Calculated properties

Compound	Space group	Case	Theory	Remark	Result	expt.
Mo2V2S7Se	Pm	-3% uniaxial strain along [001], other dimensions held	PBE+D3(BJ)	-	density of states within about 0.4 eV of the Fermi level 0.317 states/eV per atom; spin polarisation near the Fermi level -22.29 %; largest spin moment on one atom 0.633 μB; energy relative to the unstrained cell 3.968 meV/atom; uniaxial stress, positive in tension -2.338 GPa	-
LuCu6Al6	Immm	+1.6% biaxial strain in the (001) plane, other dimensions held	DFT (PBE)	-	density of states within about 0.4 eV of the Fermi level 0.283 states/eV per atom; energy relative to the unstrained cell 5.822 meV/atom; mean in-plane stress, positive in tension 4.010 GPa	-
SbBr4	Cmmm	-	PBEsol+D3(BJ)	doubtful	density of states within about 0.4 eV of the Fermi level 0.251 states/eV per atom	-
Al3B3N4Sb2	Cm	-	DFT (LDA)	-	density of states within about 0.4 eV of the Fermi level 0.104 states/eV per atom	-
In3Ag5O4	Pm	-	DFT (PBEsol)	-	density of states within about 0.4 eV of the Fermi level 0.170 states/eV per atom	-
Co3Ni2Si10	R-3m	-2.4% biaxial strain in the (11-20) plane, other dimensions held	DFT (PBE)	-	density of states within about 0.4 eV of the Fermi level 0.223 states/eV per atom; energy relative to the unstrained cell 19.87 meV/atom; mean in-plane stress, positive in tension -10.81 GPa	-
Ti3Mo3C4Si2	P3m1	-0.8% biaxial strain in the (0001) plane	DFT (PBE)	-	density of states within about 0.4 eV of the Fermi level 0.495 states/eV per atom	-
NbWTi2O8	P2/m	+1% biaxial strain in the (010) plane	RPBE	-	density of states within about 0.4 eV of the Fermi level 0.478 states/eV per atom	-
IrRh2Co9	P-62m	+2.25% biaxial strain in the (0001) plane, other dimensions held	DFT (PBEsol)	doubtful: the average over energy may be far from the value at the Fermi level itself, and can even change the other way	density of states within about 0.4 eV of the Fermi level 1.179 states/eV per atom	-
FeCuIr4Se8	F-43m	+1% uniaxial strain along [001]	DFT (LDA)	not the ground state	density of states within about 0.4 eV of the Fermi level 0.533 states/eV per atom; spin polarisation near the Fermi level -17.54 %; largest spin moment on one atom 2.910 μB	-
Rh2Ni3Al10	P4/mmm	+1.5% biaxial strain in the (001) plane	DFT (PBE)	-	density of states within about 0.4 eV of the Fermi level 0.421 states/eV per atom; energy relative to the unstrained cell 4.560 meV/atom; mean in-plane stress, positive in tension 3.134 GPa	-
TaMo7N8	P3m1	-	WC	-	density of states within about 0.4 eV of the Fermi level 0.444 states/eV per atom	-
NbSiO4	P2	-	BLYP	-	density of states within about 0.4 eV of the Fermi level 0.377 states/eV per atom	-
PtPd2Ni5Si8	Pm	-4.5% biaxial strain in the (100) plane	DFT (PBEsol)	-	density of states within about 0.4 eV of the Fermi level 0.279 states/eV per atom; energy relative to the unstrained cell 47.76 meV/atom; mean in-plane stress, positive in tension -12.22 GPa	-
Ti4PtAl7	Pmmm	-	DFT (PBEsol)	-	density of states within about 0.4 eV of the Fermi level 0.570 states/eV per atom	-
AlNbC2	P3m1	on the lattice of AlVC2	DFT (PBEsol)	-	density of states within about 0.4 eV of the Fermi level 0.194 states/eV per atom	-
Zr3Al3C5	P6_3/mmc	-3.6% biaxial strain in the (11-20) plane	MS2	-	density of states within about 0.4 eV of the Fermi level 0.089 states/eV per atom; energy relative to the unstrained cell 48.40 meV/atom; mean in-plane stress, positive in tension -18.25 GPa	-
Ta2NbAl9	Fmmm	+1.6% uniaxial strain along [001], other dimensions held	DFT (PBE)	-	density of states within about 0.4 eV of the Fermi level 0.187 states/eV per atom; energy relative to the unstrained cell 3.633 meV/atom; uniaxial stress, positive in tension 4.556 GPa	-
TaMoPt2Se8	P-6m2	-1.6% uniaxial strain along [1-100]	rev-vdW-DF2	-	density of states within about 0.4 eV of the Fermi level 0.541 states/eV per atom; energy relative to the unstrained cell 1.844 meV/atom; uniaxial stress, positive in tension -1.726 GPa	-
Al6N5P	P3m1	-2% biaxial strain in the (0001) plane	RPBE	-	density of states within about 0.4 eV of the Fermi level 0.118 states/eV per atom	-
ZrFe6Si6	Cmmm	+2.25% uniaxial strain along [1-100]	DFT (r2SCAN)	-	density of states within about 0.4 eV of the Fermi level 0.617 states/eV per atom; largest spin moment on one atom 2.045 μB	-
Cu7Al2Ga2	P-6m2	-	DFT (PBEsol)	-	density of states within about 0.4 eV of the Fermi level 0.218 states/eV per atom	-
W4Mo2Ir3Ag3	Pm	-2% biaxial strain in the (001) plane	DFT (r2SCAN)	-	density of states within about 0.4 eV of the Fermi level 0.589 states/eV per atom; energy relative to the unstrained cell 20.41 meV/atom; mean in-plane stress, positive in tension -10.46 GPa	-
ordered PtS0.5Se1.5	C2/m	-	GFN1-xTB (tight binding)	-	density of states within about 0.4 eV of the Fermi level 0.235 states/eV per atom; energy relative to the Pm order 48.50 meV/atom	-
Ti2Co2GeSi	P-6	+3% uniaxial strain along [0001], other dimensions held	DFT (r2SCAN)	-	density of states within about 0.4 eV of the Fermi level 0.673 states/eV per atom; energy relative to the unstrained cell 10.20 meV/atom; uniaxial stress, positive in tension 8.486 GPa	-
NbSSe	P-6m2	-	GFN1-xTB (tight binding)	-	density of states within about 0.4 eV of the Fermi level 1.033 states/eV per atom	-
TiTa2IrCo8	Cm	-	DFT (LDA)	-	density of states within about 0.4 eV of the Fermi level 1.169 states/eV per atom	-
InGa5N2As4	Pm	-	rSCAN	-	density of states within about 0.4 eV of the Fermi level 0.076 states/eV per atom	-
Ga6SbBi5	Cm	-3% uniaxial strain along [010]	DFT (PBEsol)	doubtful	density of states within about 0.4 eV of the Fermi level 0.096 states/eV per atom; energy relative to the unstrained cell 5.647 meV/atom	-
TiTa5Al6	P2/m	at 12 GPa	DFT (PBE)	-	density of states within about 0.4 eV of the Fermi level 0.461 states/eV per atom	-
MnTe	Cmcm	-2.4% uniaxial strain along [010]	DFT (PBE)	-	density of states within about 0.4 eV of the Fermi level 0.546 states/eV per atom; largest spin moment on one atom 4.180 μB	unstrained MnTe (NiAs type, P63/mmc): ordered moment = 5 μB (for Mn)
W3VS8	Imm2	+0.5% uniaxial strain along [100]	PBE+D3(BJ)	-	density of states within about 0.4 eV of the Fermi level 0.237 states/eV per atom; energy relative to the unstrained cell 0.276 meV/atom; uniaxial stress, positive in tension 1.114 GPa	-